| crystal | symmetry | system | method | result |
|---|---|---|---|---|
| MnGe | P6/mmm | (10-10) surface, 15.9 Å film | optB86b-vdW | electronic density of states near the Fermi level (within about 0.2 eV) 0.615 states/eV per atom; spin polarisation in the vicinity of the Fermi level -4.79 %; max. atomic spin moment m$_s$ 2.335 μB |
| (100) SiTiZr surface | P4/nmm, No. 129 | 3.8 Å slab | BEEF-vdW | electronic density of states near the Fermi level (within about 0.2 eV) 1.627 states/eV per atom |
| Y6Rh5Ga | Immm | (001) surface, 7.2 Å film | N12 | electronic density of states near the Fermi level (within about 0.2 eV) 0.757 states/eV per atom |
| Hf$_3$S$_2$SeTe$_3$ | Cm, No. 8 | - | rVV10 | electronic density of states near the Fermi level (within about 0.2 eV) 0.166 states/eV per atom |